crystal; space group; case; theory; computed electronic band gap [eV]; experiment
cubic Cs3Sb; Fm-3m; -1% uniaxial strain along [110]; HSE06@PBE; 1.2; unstrained Cs3Sb (DO3, Fm-3m): band gap 1.6 eV
Zn2TeSe; P-4m2; -1% biaxial strain in the (100) plane; PBEsol+SOC; 0.5; unstrained ZnSe0.5Te0.5 (alloy, F-43m): band gap 2.3 eV
HfTiSi2O8; Immm; -; r²SCAN; 1.8; -
KLiO8I2; R-3m; at 7.5 GPa; GGA-PBE; 1.1; -